Calculated properties

| Formula | Symmetry | Functional | Remark | Result |
|---|---|---|---|---|
| farringtonite-type cobalt(II) phosphate | - | r2SCAN+U | without scattering by spins | BTE-calculated LTC along the a axis at 300 K using r2SCAN+U 4.73 W/m·K; lattice thermal conductivity along the b axis at 300 K (BTE, r2SCAN+U) 2.86 W/m·K; lattice thermal conductivity along the c axis at 300 K (BTE, r2SCAN+U) 4.46 W/m·K; r2SCAN+U Boltzmann-transport lattice thermal conductivity κ_l along the highest-κ direction at 300 K 4.94 W/m·K; average lattice thermal conductivity of the isotopically pure crystal at 300 K (BTE, r2SCAN+U) 3.79 W/m·K |
| triclinic Cu2Zn3Sb4O16 | P1 | r2SCAN+U | - | BTE-calculated LTC along the a axis at 300 K using r2SCAN+U 1.19 W/m·K; lattice thermal conductivity along the b axis at 300 K (BTE, r2SCAN+U) 1.06 W/m·K; lattice thermal conductivity along the c axis at 300 K (BTE, r2SCAN+U) 1.49 W/m·K; r2SCAN+U Boltzmann-transport lattice thermal conductivity κ_l along the highest-κ direction at 300 K 1.76 W/m·K; r2SCAN+U BTE phonon MFP at 50% thermal conductivity accumulation at 300 K 16.5 nm; average lattice thermal conductivity of the isotopically pure crystal at 300 K (BTE, r2SCAN+U) 1.36 W/m·K |
| tetragonal Mg4VO5 | I4/m | r2SCAN+U | without scattering by spins | BTE-calculated LTC along the a axis at 300 K using r2SCAN+U 33.17 W/m·K; lattice thermal conductivity along the b axis at 300 K (BTE, r2SCAN+U) 33.17 W/m·K; lattice thermal conductivity along the c axis at 300 K (BTE, r2SCAN+U) 34.45 W/m·K; r2SCAN+U Boltzmann-transport lattice thermal conductivity κ_l along the highest-κ direction at 300 K 34.45 W/m·K; average lattice thermal conductivity of the isotopically pure crystal at 300 K (BTE, r2SCAN+U) 35.35 W/m·K |
| rhombohedral La2MgNiO6 | R-3 | r2SCAN+U | - | BTE-calculated LTC along the a axis at 300 K using r2SCAN+U 2.73 W/m·K; lattice thermal conductivity along the b axis at 300 K (BTE, r2SCAN+U) 2.73 W/m·K; lattice thermal conductivity along the c axis at 300 K (BTE, r2SCAN+U) 3.43 W/m·K; r2SCAN+U Boltzmann-transport lattice thermal conductivity κ_l along the highest-κ direction at 300 K 3.43 W/m·K; r2SCAN+U BTE phonon MFP at 50% thermal conductivity accumulation at 300 K 3.7 nm; average lattice thermal conductivity of the isotopically pure crystal at 300 K (BTE, r2SCAN+U) 3.00 W/m·K |
| Ca3MnO4 | C2/m | r2SCAN+U | without scattering by spins | BTE-calculated LTC along the a axis at 300 K using r2SCAN+U 4.93 W/m·K; lattice thermal conductivity along the b axis at 300 K (BTE, r2SCAN+U) 6.45 W/m·K; lattice thermal conductivity along the c axis at 300 K (BTE, r2SCAN+U) 4.68 W/m·K; r2SCAN+U Boltzmann-transport lattice thermal conductivity κ_l along the highest-κ direction at 300 K 6.45 W/m·K; average lattice thermal conductivity of the isotopically pure crystal at 300 K (BTE, r2SCAN+U) 5.39 W/m·K |
| orthorhombic Cu2CoTeO6 | I212121 | r2SCAN+U+rVV10 | without scattering by spins | BTE-calculated LTC along the a axis at 300 K using r2SCAN+U 2.08 W/m·K; lattice thermal conductivity along the b axis at 300 K (BTE, r2SCAN+U) 2.15 W/m·K; lattice thermal conductivity along the c axis at 300 K (BTE, r2SCAN+U) 2.03 W/m·K; average lattice thermal conductivity of the isotopically pure crystal at 300 K (BTE, r2SCAN+U) 2.09 W/m·K; r2SCAN+U Boltzmann-transport lattice thermal conductivity κ_l along the highest-κ direction at 300 K 2.15 W/m·K |
| 1:2 ordered perovskite barium cobalt tantalate | - | r2SCAN+U | without scattering by spins | BTE-calculated LTC along the a axis at 300 K using r2SCAN+U 5.87 W/m·K; lattice thermal conductivity along the b axis at 300 K (BTE, r2SCAN+U) 5.87 W/m·K; lattice thermal conductivity along the c axis at 300 K (BTE, r2SCAN+U) 4.86 W/m·K; r2SCAN+U Boltzmann-transport lattice thermal conductivity κ_l along the highest-κ direction at 300 K 5.87 W/m·K; average lattice thermal conductivity of the isotopically pure crystal at 300 K (BTE, r2SCAN+U) 5.55 W/m·K |
| Sr5Mn5O13 | P4/m | r2SCAN+U | without scattering by spins | BTE-calculated LTC along the a axis at 300 K using r2SCAN+U 3.54 W/m·K; lattice thermal conductivity along the b axis at 300 K (BTE, r2SCAN+U) 3.54 W/m·K; lattice thermal conductivity along the c axis at 300 K (BTE, r2SCAN+U) 5.09 W/m·K; r2SCAN+U Boltzmann-transport lattice thermal conductivity κ_l along the highest-κ direction at 300 K 5.09 W/m·K; average lattice thermal conductivity of the isotopically pure crystal at 300 K (BTE, r2SCAN+U) 4.08 W/m·K |
| rhombohedral NiMn2V3(AsO4)6 | R3 | r2SCAN+U | without scattering by spins | BTE-calculated LTC along the a axis at 300 K using r2SCAN+U 1.91 W/m·K; lattice thermal conductivity along the b axis at 300 K (BTE, r2SCAN+U) 1.91 W/m·K; lattice thermal conductivity along the c axis at 300 K (BTE, r2SCAN+U) 2.20 W/m·K; r2SCAN+U Boltzmann-transport lattice thermal conductivity κ_l along the highest-κ direction at 300 K 2.20 W/m·K; average lattice thermal conductivity of the isotopically pure crystal at 300 K (BTE, r2SCAN+U) 2.01 W/m·K |
| KGdCuO3 | C2/m | r2SCAN+U | without scattering by spins | BTE-calculated LTC along the a axis at 300 K using r2SCAN+U 6.50 W/m·K; lattice thermal conductivity along the b axis at 300 K (BTE, r2SCAN+U) 8.33 W/m·K; lattice thermal conductivity along the c axis at 300 K (BTE, r2SCAN+U) 2.25 W/m·K; r2SCAN+U Boltzmann-transport lattice thermal conductivity κ_l along the highest-κ direction at 300 K 8.33 W/m·K; average lattice thermal conductivity of the isotopically pure crystal at 300 K (BTE, r2SCAN+U) 5.68 W/m·K |
| monoclinic Ca2MnTiO6 | P21/c | r2SCAN+U | without scattering by spins | BTE-calculated LTC along the a axis at 300 K using r2SCAN+U 6.92 W/m·K; lattice thermal conductivity along the b axis at 300 K (BTE, r2SCAN+U) 6.76 W/m·K; lattice thermal conductivity along the c axis at 300 K (BTE, r2SCAN+U) 7.21 W/m·K; r2SCAN+U Boltzmann-transport lattice thermal conductivity κ_l along the highest-κ direction at 300 K 7.53 W/m·K; average lattice thermal conductivity of the isotopically pure crystal at 300 K (BTE, r2SCAN+U) 7.09 W/m·K |
| PdCrTiO6 | P42nm | r2SCAN+U | without scattering by spins | BTE-calculated LTC along the a axis at 300 K using r2SCAN+U 9.92 W/m·K; lattice thermal conductivity along the b axis at 300 K (BTE, r2SCAN+U) 9.92 W/m·K; lattice thermal conductivity along the c axis at 300 K (BTE, r2SCAN+U) 9.94 W/m·K; r2SCAN+U Boltzmann-transport lattice thermal conductivity κ_l along the highest-κ direction at 300 K 9.94 W/m·K; average lattice thermal conductivity of the isotopically pure crystal at 300 K (BTE, r2SCAN+U) 10.00 W/m·K |
| tetragonal Cu6TiO8 | I422 | r2SCAN+U | without scattering by spins | BTE-calculated LTC along the a axis at 300 K using r2SCAN+U 6.71 W/m·K; lattice thermal conductivity along the b axis at 300 K (BTE, r2SCAN+U) 6.71 W/m·K; lattice thermal conductivity along the c axis at 300 K (BTE, r2SCAN+U) 6.72 W/m·K; r2SCAN+U Boltzmann-transport lattice thermal conductivity κ_l along the highest-κ direction at 300 K 6.72 W/m·K; average lattice thermal conductivity of the isotopically pure crystal at 300 K (BTE, r2SCAN+U) 6.83 W/m·K |
| tetragonal iron aluminate | I41/amd | r2SCAN+U | without scattering by spins | BTE-calculated LTC along the a axis at 300 K using r2SCAN+U 15.80 W/m·K; lattice thermal conductivity along the b axis at 300 K (BTE, r2SCAN+U) 15.80 W/m·K; lattice thermal conductivity along the c axis at 300 K (BTE, r2SCAN+U) 13.40 W/m·K; r2SCAN+U Boltzmann-transport lattice thermal conductivity κ_l along the highest-κ direction at 300 K 15.80 W/m·K; average lattice thermal conductivity of the isotopically pure crystal at 300 K (BTE, r2SCAN+U) 15.05 W/m·K |
| orthorhombic Na3MoO4 | Pmn21 | r2SCAN+U | without scattering by spins | BTE-calculated LTC along the a axis at 300 K using r2SCAN+U 3.67 W/m·K; lattice thermal conductivity along the b axis at 300 K (BTE, r2SCAN+U) 2.64 W/m·K; lattice thermal conductivity along the c axis at 300 K (BTE, r2SCAN+U) 3.82 W/m·K; r2SCAN+U Boltzmann-transport lattice thermal conductivity κ_l along the highest-κ direction at 300 K 3.82 W/m·K; average lattice thermal conductivity of the isotopically pure crystal at 300 K (BTE, r2SCAN+U) 3.40 W/m·K |
| CuCd2(PO4)2 | P-1 | r2SCAN+U | without scattering by spins | BTE-calculated LTC along the a axis at 300 K using r2SCAN+U 3.98 W/m·K; lattice thermal conductivity along the b axis at 300 K (BTE, r2SCAN+U) 4.05 W/m·K; lattice thermal conductivity along the c axis at 300 K (BTE, r2SCAN+U) 3.80 W/m·K; r2SCAN+U Boltzmann-transport lattice thermal conductivity κ_l along the highest-κ direction at 300 K 4.41 W/m·K; average lattice thermal conductivity of the isotopically pure crystal at 300 K (BTE, r2SCAN+U) 3.91 W/m·K |
| BaCu(PO4)F | P212121 | r2SCAN+U | without scattering by spins | BTE-calculated LTC along the a axis at 300 K using r2SCAN+U 1.51 W/m·K; lattice thermal conductivity along the b axis at 300 K (BTE, r2SCAN+U) 2.00 W/m·K; lattice thermal conductivity along the c axis at 300 K (BTE, r2SCAN+U) 1.90 W/m·K; r2SCAN+U Boltzmann-transport lattice thermal conductivity κ_l along the highest-κ direction at 300 K 2.00 W/m·K; average lattice thermal conductivity of the isotopically pure crystal at 300 K (BTE, r2SCAN+U) 1.81 W/m·K |
| FeV2O6 | C2/c | r2SCAN+U | without scattering by spins | BTE-calculated LTC along the a axis at 300 K using r2SCAN+U 2.18 W/m·K; lattice thermal conductivity along the b axis at 300 K (BTE, r2SCAN+U) 1.98 W/m·K; lattice thermal conductivity along the c axis at 300 K (BTE, r2SCAN+U) 3.16 W/m·K; r2SCAN+U Boltzmann-transport lattice thermal conductivity κ_l along the highest-κ direction at 300 K 3.17 W/m·K; average lattice thermal conductivity of the isotopically pure crystal at 300 K (BTE, r2SCAN+U) 2.37 W/m·K |
| monoclinic bismuth nickel manganese oxide | C2/c | r2SCAN+U | without scattering by spins | BTE-calculated LTC along the a axis at 300 K using r2SCAN+U 2.57 W/m·K; lattice thermal conductivity along the b axis at 300 K (BTE, r2SCAN+U) 2.48 W/m·K; lattice thermal conductivity along the c axis at 300 K (BTE, r2SCAN+U) 2.45 W/m·K; r2SCAN+U Boltzmann-transport lattice thermal conductivity κ_l along the highest-κ direction at 300 K 2.58 W/m·K; average lattice thermal conductivity of the isotopically pure crystal at 300 K (BTE, r2SCAN+U) 2.49 W/m·K |
| orthorhombic Ba3Cu2O5 | Immm | r2SCAN+U | without scattering by spins | BTE-calculated LTC along the a axis at 300 K using r2SCAN+U 4.49 W/m·K; lattice thermal conductivity along the b axis at 300 K (BTE, r2SCAN+U) 5.53 W/m·K; lattice thermal conductivity along the c axis at 300 K (BTE, r2SCAN+U) 4.45 W/m·K; r2SCAN+U Boltzmann-transport lattice thermal conductivity κ_l along the highest-κ direction at 300 K 5.53 W/m·K; average lattice thermal conductivity of the isotopically pure crystal at 300 K (BTE, r2SCAN+U) 4.84 W/m·K |
| orthorhombic PbCr2TeO8 | Cmmm | r2SCAN+U | without scattering by spins | BTE-calculated LTC along the a axis at 300 K using r2SCAN+U 21.06 W/m·K; lattice thermal conductivity along the b axis at 300 K (BTE, r2SCAN+U) 17.50 W/m·K; lattice thermal conductivity along the c axis at 300 K (BTE, r2SCAN+U) 25.61 W/m·K; r2SCAN+U Boltzmann-transport lattice thermal conductivity κ_l along the highest-κ direction at 300 K 25.61 W/m·K; average lattice thermal conductivity of the isotopically pure crystal at 300 K (BTE, r2SCAN+U) 21.67 W/m·K |
| Fe14O15 | P-1 | r2SCAN+U | without scattering by spins | BTE-calculated LTC along the a axis at 300 K using r2SCAN+U 5.55 W/m·K; lattice thermal conductivity along the b axis at 300 K (BTE, r2SCAN+U) 5.86 W/m·K; lattice thermal conductivity along the c axis at 300 K (BTE, r2SCAN+U) 5.67 W/m·K; r2SCAN+U Boltzmann-transport lattice thermal conductivity κ_l along the highest-κ direction at 300 K 6.06 W/m·K; average lattice thermal conductivity of the isotopically pure crystal at 300 K (BTE, r2SCAN+U) 5.70 W/m·K |
| triclinic Cu7V6O19 | P-1 | r2SCAN+U | without scattering by spins | BTE-calculated LTC along the a axis at 300 K using r2SCAN+U 2.52 W/m·K; lattice thermal conductivity along the b axis at 300 K (BTE, r2SCAN+U) 1.93 W/m·K; lattice thermal conductivity along the c axis at 300 K (BTE, r2SCAN+U) 1.89 W/m·K; r2SCAN+U Boltzmann-transport lattice thermal conductivity κ_l along the highest-κ direction at 300 K 2.53 W/m·K; average lattice thermal conductivity of the isotopically pure crystal at 300 K (BTE, r2SCAN+U) 2.09 W/m·K |
| CrHf2O6 | P-1 | r2SCAN+U | without scattering by spins | BTE-calculated LTC along the a axis at 300 K using r2SCAN+U 14.85 W/m·K; lattice thermal conductivity along the b axis at 300 K (BTE, r2SCAN+U) 11.27 W/m·K; lattice thermal conductivity along the c axis at 300 K (BTE, r2SCAN+U) 11.40 W/m·K; r2SCAN+U Boltzmann-transport lattice thermal conductivity κ_l along the highest-κ direction at 300 K 15.10 W/m·K; average lattice thermal conductivity of the isotopically pure crystal at 300 K (BTE, r2SCAN+U) 12.28 W/m·K |